{"compound": "FeRuIr", "space_group": "Imm2", "method": "r²SCAN", "mean Bader atomic volume of iron [Å^3]": 9.8, "mean Bader atomic volume of ruthenium [Å^3]": 13.9, "mean Bader atomic volume of iridium [Å^3]": 16.2}